Calculated properties

NiF2(110), reaction Ni* + 2 F* + 2 Si(CH3)3(OCH3)(g) → Ni vacancy + Ni(OCH3)2(g) + 2 SiF(CH3)3(g) at a top Ni atom (originally bonded to 5 F), 1.20 nm² cell by rev-vdW-DF2//r2SCAN+rVV10 (remark: r2SCAN+rVV10 missed its lab check on which materials etch) => overall reaction energy per atom removed 3.03 eV
α-AlF3(01-12) plus one AlF3 unit, reaction Al* + 3 F* + 2 iPrOH(g) → AlF(OiPr)2(g) + 2 HF(g) at the added Al atom (originally bonded to 5 F), simulation cell with a 1.92 nm² cross-section parallel to the surface by HSE06-D3(BJ)//r2SCAN+rVV10 (remark: r2SCAN+rVV10 missed its lab check on which materials etch) => overall reaction energy per atom removed 4.08 eV
amorphous HfF4, reaction Hf* + 4 F* + 4 Zn(C2H5)2(g) → Hf vacancy + Hf(C2H5)4(g) + 4 ZnF(C2H5)(g) at a top Hf atom (originally bonded to 6 F), simulation cell with a 1.39 nm² cross-section parallel to the surface by rev-vdW-DF2//r2SCAN+rVV10 (remark: r2SCAN+rVV10 missed its lab check on which materials etch; one site of one small amorphous model) => overall reaction energy per atom removed 7.05 eV
fluorinated (-111) surface of monoclinic HfO2 with 18.3 F atoms per nm², reaction Hf* + 4 F* + 4 Hacac(g) → Hf vacancy + Hf(acac)4(g) + 4 HF(g) at a top Hf atom (originally bonded to 6 F; already out on the surface, 6.3 Å from its lattice site), 1.31 nm² supercell with the surface rebuilt by r2SCAN+rVV10 (remark: this method missed its lab check on which materials etch; the surface has many rebuilt forms, and lower ones may exist; the surface is metastable, as it has a lower form) => overall reaction energy per atom removed 2.55 eV
LaCl3(10-10), reaction La* + 3 Cl* + 3 C2H6(g) → La vacancy + La(C2H5)3(g) + 3 HCl(g) at a top La atom (originally bonded to 8 Cl), simulation cell with a 1.96 nm² cross-section parallel to the surface by ωB97M-V//r2SCAN+rVV10 (remark: r2SCAN+rVV10 missed its lab check on which materials etch) => overall reaction energy per atom removed 13.66 eV
β-ZrF4(-111) slab, reaction Zr* + 4 F* + H2(g) → Zr vacancy + ZrHF3(g) + HF(g) at a top Zr atom (originally bonded to 6 F), simulation cell with a 1.80 nm² cross-section parallel to the surface by HSE06-D3(BJ)//r2SCAN+rVV10 (remark: r2SCAN+rVV10 missed its lab check on which materials etch) => overall reaction energy per atom removed 4.48 eV
crystalline LaF3 [P-3c1], etch reaction LaF3(s) + 3 H2O(g) → La(OH)3(g) + 3 HF(g) by rev-vdW-DF2//r2SCAN+rVV10 (remark: only r2SCAN+rVV10 has a lab check's verdict) => overall reaction energy per atom removed 6.05 eV
crystalline ScF3 [Pm-3m], etch reaction ScF3(s) + 3 CH3COOH(g) → Sc(CH3COO)3(g) + 3 HF(g) by rev-vdW-DF2//r2SCAN+rVV10 (remark: only r2SCAN+rVV10 has a lab check's verdict) => overall reaction energy per atom removed 2.91 eV
crystalline CuCl2 [C2/m], etch reaction CuCl2(s) + H(Me2amd)(g) → CuCl(Me2amd)(g) + HCl(g) (Me2amd = N,N'-dimethylacetamidinate) by rev-vdW-DF2//r2SCAN+rVV10 (remark: only r2SCAN+rVV10 has a lab check's verdict) => overall reaction energy per atom removed 1.58 eV
GaF3(01-12) (5-fold-coordinated site), reaction Ga* + 3 F* + THF(g) → Ga vacancy + GaF3(THF)(g) at a top Ga atom (originally bonded to 5 F), simulation cell with a 2.01 nm² cross-section parallel to the surface by rev-vdW-DF2//r2SCAN+rVV10 (remark: not checked against measurements) => overall reaction energy per atom removed 2.44 eV
HfF4(100) with one added HfF4 unit, reaction Hf* + 4 F* + 2 Ga(NMe2)3(g) → HfF2(NMe2)2(g) + 2 GaF(NMe2)2(g) at the added Hf atom (originally bonded to 6 F), 1.52 nm² cell by ωB97M-V//r2SCAN+rVV10 (remark: r2SCAN+rVV10 missed its lab check on which materials etch) => overall reaction energy per atom removed 3.02 eV
CoCl2(10-14) with one added CoCl2 unit, reaction Co* + 2 Cl* + HNMe2(g) → CoCl(NMe2)(g) + HCl(g) at the added Co atom (originally bonded to 4 Cl), 1.49 nm² cell by r2SCAN+rVV10 (remark: this method missed its lab check on which materials etch) => overall reaction energy per atom removed 2.25 eV
crystalline BaF2 [Fm-3m], etch reaction BaF2(s) + 2 HI(g) → BaI2(g) + 2 HF(g) by r2SCAN+rVV10 => overall reaction energy per atom removed 3.33 eV
crystalline SrF2 [Fm-3m], etch reaction SrF2(s) + 2 Hdmae(g) → Sr(dmae)2(g) + 2 HF(g) (dmae = 2-dimethylaminoethoxide) by HSE06-D3(BJ)//r2SCAN+rVV10 (remark: only r2SCAN+rVV10 has a lab check's verdict) => overall reaction energy per atom removed 5.18 eV
YF3(010), reaction Y* + 3 F* + 3 HI(g) → Y vacancy + YI3(g) + 3 HF(g) at a top Y atom (originally bonded to 8 F), 1.66 nm² cell by ωB97M-V//r2SCAN+rVV10 (remark: r2SCAN+rVV10 missed its lab check on which materials etch) => overall reaction energy per atom removed 6.96 eV
bulk CuO [P21/c], etch reaction CuO(s) + 2 Hacnac(g) → Cu(acnac)2(g) + H2O(g) (acnac = 4-iminopent-2-en-2-olate) by RPBE//r2SCAN+rVV10 (remark: only r2SCAN+rVV10 has a lab check's verdict; r2SCAN+rVV10 distorts this crystal's cell) => overall reaction energy per atom removed -0.33 eV